First-principles data

crystal  space group  system  functional  remark  result
orthorhombic Cd$_2$Mg$_2$SeTe$_3$  Amm2  -  PBEsol  -  hole effective mass m$_h$* harmonically averaged over directions 0.266 m_e
trigonal Li$_2$NaH$_3$  P$\bar{3}$m1  -  PBEsol  -  static dielectric constant 12
orthorhombic Ti$_2$NbHfSi$_4$  Pmmm  -  PBEsol  -  longest Hf bond length in the first coordination shell 2.915 angstrom
tetragonal Ga$_2$S$_2$Te  I4$_1$md  -  r2SCAN  doubtful  hole effective mass m$_h$* harmonically averaged over directions 1.703 m_e
orthorhombic Hf$_2$BiKO$_6$  Pmm2  +3% uniaxial strain along [100]  PBEsol  -  cell volume per atom 14 Å^3/atom
rhombohedral BiNaO$_2$  R$\bar{3}$m  -  HSE06@PBE  -  computed bandgap 1.2 eV
orthorhombic AlIn$_7$As$_8$  Pmm2  +4.5% biaxial strain in the (001) plane  r2SCAN  -  cell volume per atom 29 Å^3/atom
trigonal SnSi$_5$C$_4$Ge$_2$  P3m1  -1% uniaxial strain along [1-100]  PET-OMat-S (machine-learned potential)  -  strain-induced change in total energy 0.738 meV atom⁻¹; uniaxial stress (tension positive) -1.424 GPa
monoclinic Gd$_3$Si$_2$S$_8$Br  C2/c  -  PBE+U  -  net magnetization 1.5 μ_B/atom
orthorhombic NiNaKF$_4$  Fmm2  -2% biaxial strain in the (110) plane  r2SCAN  doubtful  computed bandgap 3.4 eV
GaLuO3  Imm2  -  AM05  doubtful  hole effective mass m$_h$* harmonically averaged over directions 1.601 m_e
tetragonal Cr$_2$ZnO$_4$  I4$_1$/amd  +2.25% biaxial strain in the (001) plane  TASK  -  largest atomic spin magnetic moment 2.847 μ_B
monoclinic MoWS$_3$Se  Cm  +0.75% biaxial strain in the (100) plane  PBE+D3(BJ)  doubtful  CBM effective mass 0.59 m_e
tetragonal HfSiS  P4/nmm  on the lattice of HfSiSe  PBE  doubtful  density of states within about 0.2 eV of the Fermi energy 0.128 states/eV per atom
ottemannite Sn2S3  Pnma  +1% biaxial strain in the (010) plane  LDA  doubtful  CBM effective mass 0.82 m_e
marcasite-type FeSe$_2$  -  -  WC  -  min. optical phonon freq. at Γ (imag. as negative) 147.0 1/cm